* silver-doped Hf0.5Zr0.5O2 in the polar Pca2_1 phase, Ag on 6.25% of cation sites with compensating V_O on 4.69% of O sites, stress-free, Hf15Zr15Ag2O61 SQS supercell, one configuration: HSE tr(ε^S)/3 (static, relative) 26.0, static dielectric constant for E ∥ a (long axis), clamped cell 21.5, clamped static relative permittivity along b 24.4, static relative permittivity εr along the polar c-axis at constant strain 32.2